First-principles data

direct conversion of solid Mo2Cl10 into Mo2Cl10 vapor, molecular crystal, space group P21/c, 4 formula units per primitive cell by rev-vdW-DF2 (remark: this method missed its lab check on differences between like compounds; probably too high, as the crystal has no thermal expansion or disorder; the crystal's vibrations may need more k-points; the crystal's electronic state is unsure) => Δ_subS at 298 K and 1 bar 199 J/(mol K)
sublimation Ga2(C5H9O2)2(C4H9)4(s) → Ga2(C5H9O2)2(C4H9)4(g) (C5H9O2 has SMILES [O-]CC1CCCO1, C4H9 has SMILES [CH2-]C(C)C), molecular crystal, space group P-1, 1 formula unit per primitive cell, hypothetical packing copied from the Al analogue by rev-vdW-DF2 (remark: this method missed its lab check on differences between like compounds; probably too high, as the crystal has no thermal expansion or disorder) => Δ_subS at 298 K and 1 bar 302 J/(mol K)
sublimation 1/2 Hf2(C6H15NSi)2(NMe2)4(s) → HfC10H27N3Si(g) (C6H15NSi has SMILES CC[Si]([N-2])(CC)CC), molecular crystal, space group P21/c, 2 formula units per primitive cell, hypothetical packing copied from the Ti analogue by rev-vdW-DF2 (remark: this method missed its lab check on differences between like compounds; probably too high, as the crystal has no thermal expansion or disorder) => Δ_subS at 298 K and 1 bar 255 J/(mol K)
solid Ti(C5H4tBu)(C5H7N2)Cl2 (C5H7N2 has SMILES Cc1cc(C)[n-]n1), molecular crystal, space group P-1, 2 formula units per primitive cell by rev-vdW-DF2 (remark: this method missed its lab check on differences between like compounds; probably too high, as the crystal has no thermal expansion or disorder) => Δ_subS at 298 K and 1 bar 245 J/(mol K)